DFT results

compound; space group; method; result
Zr2VAlN; P4/mmm; r2SCAN meta-GGA; "plasma frequency 3.52 eV; rms Fermi velocity 3.20 ×10⁵ m/s; resistivity times mean free path 13.1 ×10⁻¹⁶ Ω m²; lowest plasma frequency 3.07 eV; highest plasma frequency 4.27 eV; resistivity times mean free path along best axis 8.87 ×10⁻¹⁶ Ω m²"
trigonal copper phosphate; P3̄m1, No. 164; HSE06 hybrid DFT; calculated least direct gap 3.93 eV
orthorhombic ZnCu₂MgSr; Imm2, No. 44; r2SCAN meta-GGA; "field gradient Vzz (Sr) 1.74 ×10²¹ V/m²; field gradient's asymmetry (Sr) 0.43; quadrupole coupling size (Sr) 12.9 MHz; highest NQR line (Sr) 2.11 MHz; field gradient Vzz (Mg) -0.29 ×10²¹ V/m²; field gradient's asymmetry (Mg) 0.17"
triclinic CoV₃Sb₂P₆O₂₄; P1, No. 1; r²SCAN+U; "electrons per atom (filled shells, Co 3d) 7.2; band centre from the valence band top (filled shells, Co 3d) -3.25 eV; electrons per atom (filled shells, V 3d) 3.0; band centre from the valence band top (filled shells, V 3d) -3.11 eV; electrons per atom (filled shells, Sb 5s) 1.7; band centre from the valence band top (filled shells, Sb 5s) -7.88 eV"
tetragonal Ni₂Co₃; P4/mmm, No. 123; r2SCAN meta-GGA; "resistivity times mean free path along worst axis 11.4 ×10⁻¹⁶ Ω m²; spin polarisation of current 61 %"
rhombohedral Np₃NaCs₃S₈; R3̄m, No. 166; r²SCAN+rVV10 shifted to the HSE06 gap; "calculated onset above band gap 0.24 eV; onset of direct absorption at 10 per μm 3.04 eV; direct absorption at 589 nm 0.00 per μm; efficiency of an ideal solar cell 0.5 μm thick by direct absorption 12.9 %"
monoclinic Al₂Pd₈S; C2/m, No. 12; r2SCAN meta-GGA; "interband ε2 (3 eV) 13; interband ε2 (5 eV) 5.8"
rhombohedral dititanium carbide; R3̄m, No. 166; r2SCAN meta-GGA; "absorption of a small sphere in water (400 to 700 nm) 17 μm²/μm³; absorption of a small sphere in water (700 to 1350 nm) 6.0 μm²/μm³"